When SiH₂F₂ adsorbed on the W (110) facet is calculated with optB88-vdW//rev-vdW-DF2 (remark: the same calculation in rev-vdW-DF2 missed its lab check on binding energies), the adsorption free energy in the harmonic approximation at 200 °C and 10 Pa is -0.90 eV, the adsorption free energy in the harmonic approximation at 300 °C and 10 Pa is -0.65 eV and the adsorption free energy in the harmonic approximation at 400 °C and 10 Pa is -0.40 eV.
When the reaction CCHCHC* → 2 CHC* on N/Ti-terminated TiN(100) is calculated with harmonic transition-state theory on optB88-vdW//rev-vdW-DF2 (remark: the same calculation in rev-vdW-DF2 missed its lab check on barriers; a much lower path may exist), the log10(kf/s⁻¹) at 200 °C is -1.9, the log10(kf/s⁻¹) at 300 °C is 1.3, the log10(kf/s⁻¹) at 400 °C is 3.5 and the log10(k_rev/s⁻¹) at 300 °C, per site at unit coverages is 3.4.
When CH₂CHC(ads) → CH₂(ads) + CHC(ads) on mixed-terminated (Co/Si) CoSi(100) is calculated with harmonic transition-state theory on RPBE//rev-vdW-DF2, the log10(kf/s⁻¹) at 200 °C is -2.4, the log10(kf/s⁻¹) at 300 °C is 0.3, the log10(kf/s⁻¹) at 400 °C is 2.2 and the log10(k_rev/s⁻¹) at 300 °C, per site at unit coverages is 4.6.
We ran r²SCAN on a Ga atom (with a share of the trapped electrons; neighbours O at 1.84, 1.84, 1.86 and 1.89 Å; nearest metal Ga at 2.70 Å; 2.25 Å from the defect) at an O vacancy (charge 0; the missing O was bonded to 1 In, 1 Ga and 2 Zn; nearest metals In at 1.9 Å, Zn at 2.0 Å, Zn at 2.2 Å, Ga at 2.3 Å and Zn at 3.6 Å) in amorphous InGaZnO₄ with a low mass density of 5.53 g cm⁻³ (remark: not checked against measurements; a learned potential made the glass; with the core hole its sign may differ) and found that its Ga 1s XPS binding energy shift (initial-state approximation) referenced to the mean of all Ga sites in the defect-free film is 0.08 eV and its initial-state Ga 1s core-level binding energy shift relative to the same atom in the defect-free structure is 0.00 eV.
We ran GGA-PBEsol on carbon-doped ZrO₂, monoclinic P21/c polymorph, 3.12% cation-site doping (stress-free, Zr₃₁CO₆₄ SQS supercell, one configuration) (remark: not checked against measurements) and found that its relative energy with respect to the ferroelectric Pca2_1 phase is -54.0 meV per formula unit.
We ran HSE on an adatom of Ti on the Se face of free-standing Janus 2H-WSSe monolayer (remark: the same atoms are lower as another defect; not checked against measurements) and found that its neutral formation energy referenced to hcp Ti is 3.18 eV.
When the reaction [In(C₆H₅O₂)(H₂O)₅]²⁺ ⇌ [In(C₆H₄O₂)(H₂O)₄]⁺ + H₂O + H⁺ in aqueous solution (ligand, in any protonation state: catecholate) is calculated with ωB97M-V/C-PCM//B3LYP-D4 with no outer waters and a literature proton hydration energy (remark: the same calculation in ωB97M-V/SMD missed its lab check), the pK_a at 25 °C is -7.9.
When one H2 molecule in carbon-bridged OSG (SiCOH) with bridging CH₂:O = 1:3 (model Si₃₂C₁₆O₄₈H₃₂) (at the diffusion bottleneck of one model cell, within a ring of 9 silicon, 1 carbon and 8 oxygen atoms, centred 2.17 Å from the nearest atom of the undistorted glass, with a closest contact of 2.06 Å between H and H) is calculated with PBE0-D3(BJ) on r2SCAN+rVV10 geometries (remark: not checked against measurements; the glass is a bond-switching model), the overall permeation barrier along the optimal minimum-energy path (MEP) through the glass, referenced to the isolated gas species is 0.29 eV and the diffusion energy barrier ΔE_diff (top of the easiest pathway through the glass, with the lowest-energy site as zero) is 0.45 eV.
We ran RPBE//rev-vdW-DF2 on Si₂H₆* → 2 SiH₃* on Cl-precovered Mo(110) (8.9 Cl/nm²) (simulation cell of 1.12 nm² in the surface plane) (remark: not checked against measurements; an adsorbed state may be short-lived; the layer rearranges into a higher form than its reference, and a lower one may exist) and found that its energy change of the surface reaction, each species adsorbed on its own is 2.04 eV.
When a surface Ru atom (bonded to 2 H and 9 Ru, and to Al of the adsorbate; level with the adsorbate-free surface's top heavy atom; one of 2 alike) beside reacted AlMe2(OiPr) (split into C4H10AlO (on Ru) and CH4 (with H from the slab, with no bond to the surface)) on Ru(0001)-(1×1)-H with H in all fcc hollows (adsorbed at a surface density of 0.99 × 10¹⁴ per cm²) is calculated with r2SCAN+rVV10 (remark: other products may be lower), the Ru-H bond distance is 1.81 angstrom, the minimum bond distance r_min(Ru–Ru) is 2.61 angstrom, the maximum bond distance r_max(Ru–Ru) is 2.71 angstrom and the d(Ru–Al_ads) is 2.58 angstrom.
When the aqueous conversion of [Sb(C2O4)(OH)(H2O)] (distorted seesaw, singlet, ligand bound by 2 carboxyl O) to [Sb(C2O4)(OH)(H2O)2] (square pyramidal, singlet, ligand bound by 2 carboxyl O) (balanced by liquid water; ligand, in any protonation state: oxalate) is calculated with LC-ωPBE-D3(BJ)/SMD//B3LYP-D4 with no outer waters (remark: not checked against measurements), the standard-state Gibbs free energy change (25 °C) is 8.4 kJ/mol.
When the reaction Rh(cod)(Cp)* → Rh(cyclo[CH2CH2CHCHCH2CHCHCH])(Cp)* + H* on Rh(111) (cod: 1,5-cyclooctadiene) is calculated with harmonic transition-state theory on rev-vdW-DF2 (remark: this method missed its lab check on barriers; a bond is so stretched that an adsorbate may be little more than its pieces), the log10(k_rev/s⁻¹) at 300 °C, per site at unit coverages is -7.7.
When dissociation of adsorbed TiF into adsorbed Ti and adsorbed F on Si/Ti-terminated Ti₅Si₃(0001) is calculated with rev-vdW-DF2 (remark: this method puts whole depositions too far uphill; the program warned about an electronic state), the energy change of the surface reaction, each species adsorbed on its own is -0.30 eV.
When the reaction O-H* + O-Hf(C5H5)(NMe2)2* → (O)2Hf(C5H5)(NMe2)* + HNMe2 (later ligand exchange; following O-H* + HfCp(NMe2)3 → O-Hf(C5H5)(NMe2)2* + HNMe2; the grafted Hf is bonded to one O of the surface) on a-SiO₂ surface, OH coverage 4.1 nm⁻² (1.45 nm² slab cell) is calculated with ωB97M-V//r2SCAN+rVV10 (remark: not checked against measurements; one patch of a glass that a learned potential made), the reaction energy to the separated products is 0.07 eV, the energy change of reaction up to the adsorbed products is -0.59 eV and the ΔE_des of the gaseous product is 0.66 eV.
We ran r2SCAN+rVV10 on HfCl4 adsorbed on a full inhibitor layer of 2,2,6,6-tetramethyl-3,5-heptanedione (enol) (bound by Hthd → C11H19O2* + ½ H2; 1.3 per nm²), less one molecule per cell, on clean (111) surface of copper (lateral cell area: 1.48 nm²) (remark: not checked against measurements) and found that its molecular adsorption energy (negative if bound) is -1.51 eV.
We ran r2SCAN with semicore states on an O atom (bonded to 2 In and 2 Zn at 2.03 to 2.25 Å) in amorphous In-Ga-Zn oxide (In:Ga:Zn = 2:1:2) (defect-free, quenched sample 4) (remark: such values missed their lab check; a learned potential made the glass; the sign means little, as η is near 1) and found that its C_Q(¹⁷O) is 3.28 MHz.